Simulation summary

compound	symmetry	theory	result
C24H24B2O6	P-1	r2SCAN+rVV10	elastic modulus c24 25.4 GPa; elastic modulus c25 5.2 GPa; elastic modulus c26 5.1 GPa; elastic modulus c34 13.0 GPa; elastic modulus c35 2.8 GPa; elastic modulus c36 5.2 GPa
SrZrPd2	P4/mmm	DFT (r2SCAN)	elastic modulus c11 130 GPa; elastic modulus c12 65.8 GPa; elastic modulus c13 45.8 GPa; elastic modulus c33 130 GPa; elastic modulus c44 22.3 GPa; elastic modulus c66 36.8 GPa
Mg2Co2In	Immm	DFT (r2SCAN)	elastic modulus c11 165 GPa; elastic modulus c12 78.5 GPa; elastic modulus c13 21.1 GPa; elastic modulus c22 173 GPa; elastic modulus c23 38.4 GPa; elastic modulus c33 115 GPa
Ba3Fe2Ge4O14	C2	r2SCAN+U	elastic modulus c11 145 GPa; elastic modulus c12 66.5 GPa; elastic modulus c13 67.7 GPa; elastic modulus c22 109 GPa; elastic modulus c23 77.0 GPa; elastic modulus c33 160 GPa